Formula  System  Functional  Remark  Mean internuclear distance r of the bonds taking part in the stretch [Å]  Bond-parallel Cartesian force constant k$_∥$ between the two bonded atoms [eV/Å²]  Fraction of the band's vibrational character from the assigned motion [%]
amorphous SiO$_2$ with a surface OH density of 4.1 nm⁻²  band of the C-H stretch of CH2 bonded to C and N (mixed with the antisymmetric C-H stretch of CH2 bonded to two C; the highest in wavenumber of 3 such; 2 modes per cell) at the reacting site after the step O-H* + SiMe3(NC4H8) → O-SiMe2(NC4H8)* + CH4, 1.5 nm² supercell  r²SCAN+rVV10  one small patch, and a learned potential made the glass; the product may have lower forms  1.093  29.7  73